We ran RPA@r²SCAN on BaMgO2 (space group P4/mmm) (remark: doubtful: the cell and its end members may not have kept one structure) and found that its energy of mixing from MgO and BaO in the Fm-3m structure is 674.4 meV/atom.